Crystal; Symmetry; Theory; Remark; Magnetic moment [μ_B/atom]
SnFeSe3; C222; r2SCAN+rVV10; -; 0.00
YSi2N3; C2/m; r²SCAN; -; 0.00
CrY2O6; Pc; r²SCAN; -; 0.00
ZnCu2O4; Fd-3m; HSE; -; 0.57
NiV3Y2; C2; r²SCAN; -; 0.00
AgNiO3; R-3; r²SCAN; -; 0.20
CuPd4Ni4; I4/mmm; GGA-PBEsol; the magnetic order is undecided; 0.40
MgCr(CO3)2; I4/mcm; r2SCAN+U+rVV10; -; 0.00